First-principles data

Calculations on Ba3ScAlO6 in Cmcm with r2SCAN yield a volume of 15.7 Å³/atom.